Simulation summary

crystal & symmetry & system & method & result \\
\hline
rhombohedral perovskite CuLaO3 & - & antimony replacing copper, 1 in 8 & mBEEF & average DOS within approximately ±0.4 eV of the Fermi level 0.265 states/eV per atom \\
GaAlTe5 & #82 & - & HSE06 & bulk modulus B 16 GPa \\
Ge3Si8C & #156 & tin replacing silicon (site 5 of 8), 1 in 32 & PET-OMAD-S (machine-learned potential) & ΔE_sub 0.83 eV \\
Pt7Ge & Fm-3m & neutral Pt vacancy (next to 2 Ge and 10 Pt), 32-atom cell & HSE06 & average DOS within approximately ±0.4 eV of the Fermi level 0.675 states/eV per atom \\